revPBE0 run on Cd2Zn4STe4Se (#8) finished: theoretical VBM–CBM gap = 2.14 eV
HSE12s run on ScZrBi, film, in (001) orientation,, film thickness ~8 Å, plane indexed on the ordered lattice, Lu replacing the outermost Sc atoms finished: theoretical VBM–CBM gap = 0.00 eV
HISS run on ZrCd (#129), (001) face, slab thickness = 8.9 Å finished: theoretical VBM–CBM gap = 0.00 eV
r2SCAN+D4 run on α-cristobalite SiO2 finished: theoretical VBM–CBM gap = 6.43 eV; vs expt.: SiO2 (amorphous, fused silica): band gap 9.0 eV (298 K)
HSE12s run on Rb2HOCl (#11), (010) face, slab thickness = 6.6 Å finished: theoretical VBM–CBM gap = 4.40 eV
HSE06 run on Pd2Ni2Zn3 (#166), (100) face, slab thickness = 10.0 Å finished: theoretical VBM–CBM gap = 0.00 eV
HSE06 run on ScAgCuIn (#216), (110) face, slab thickness = 6.9 Å finished: theoretical VBM–CBM gap = 0.00 eV
HISS run on HfZrZn4 (Immm), (100) surface, 4.3 Å film finished: theoretical VBM–CBM gap = 0.00 eV
HSE06 run on MnPt5 (#65) finished: theoretical VBM–CBM gap = 0.00 eV
HSE12 run on AuZn2Ga (#123), (110) face, slab thickness = 9.8 Å finished: theoretical VBM–CBM gap = 0.00 eV
HSE06 run on Sc2Cu2Sn (#65), (100) face, slab thickness = 8.3 Å finished: theoretical VBM–CBM gap = 0.00 eV
r²SCAN run on Ir3Ni (#47), (110) face, slab thickness = 6.5 Å finished: theoretical VBM–CBM gap = 0.00 eV
PBEsol run on Fe5Co6Si (#71), (001) face, slab thickness = 5.9 Å finished: theoretical VBM–CBM gap = 0.00 eV
GW (G0W0 from r2SCAN) run on In2SbBi (#122), (110) face, slab thickness = 7.0 Å finished: theoretical VBM–CBM gap = 0.83 eV
HSE06 run on Rb2NaMnF6, film, in (100) orientation,, thickness ≈ 12 Å, H substituted for the outermost F finished: theoretical VBM–CBM gap = 0.00 eV
DD-r2SCANH run on Li2HPS4 (P1) finished: theoretical VBM–CBM gap = 4.43 eV
r²SCAN run on ordered Fe2Ga0.5Al2.5 (#123), (110) face, slab thickness = 8.2 Å finished: theoretical VBM–CBM gap = 0.00 eV
r²SCAN run on Rb2NaRhCl6 (#164) finished: theoretical VBM–CBM gap = 2.09 eV
PBEsol run on Sn2Ge3SeTe4 (#160) finished: theoretical VBM–CBM gap = 0.34 eV
r2SCAN+rVV10 run on MnFe2Ni2 (#166), (0001) face, slab thickness = 8.0 Å finished: theoretical VBM–CBM gap = 0.00 eV
PBEsol run on TaRh (#129), (001) face, slab thickness = 6.0 Å finished: theoretical VBM–CBM gap = 0.00 eV; vs expt.: bulk TaRh (phase not stated): band gap 0 eV (a metal, no gap)
HSE12s run on Au6Ag5Cu (Immm), (001) surface, 12.1 Å film finished: theoretical VBM–CBM gap = 0.00 eV
HISS run on InSn (#59), (001) face, slab thickness = 6.7 Å finished: theoretical VBM–CBM gap = 0.00 eV; vs expt.: bulk InSn (phase not stated): band gap 0 eV (a metal, no gap)
PBEsol run on Pd2Cu7 (P-31m), (0001) surface, 12.5 Å film finished: theoretical VBM–CBM gap = 0.00 eV
HSE12 run on CaAuIn (#62), (100) face, slab thickness = 7.3 Å finished: theoretical VBM–CBM gap = 0.00 eV
PBEsol run on Ba2In5Al2Ga (#115) finished: theoretical VBM–CBM gap = 0.00 eV
HISS run on GdNiAl (#189) finished: theoretical VBM–CBM gap = 0.00 eV
HISS run on Co3Zn (#166), (11-20) face, slab thickness = 5.0 Å finished: theoretical VBM–CBM gap = 0.00 eV
HISS+SOC run on TlGeF2Br (#11) finished: theoretical VBM–CBM gap = 3.85 eV
r2SCAN+SOC run on Mo2C (P-31m), (10-10) surface, 4.5 Å film finished: theoretical VBM–CBM gap = 0.00 eV; vs expt.: bulk Mo2C (hexagonal, L'3 type, P63/mmc): band gap 0 eV (a metal, no gap)
PBEsol run on AuCuNi3Sn2 (#8), (010) face, slab thickness = 7.8 Å finished: theoretical VBM–CBM gap = 0.00 eV
r²SCAN run on Ti3GaAl2 (C2/m), (100) surface, 16.9 Å film finished: theoretical VBM–CBM gap = 0.00 eV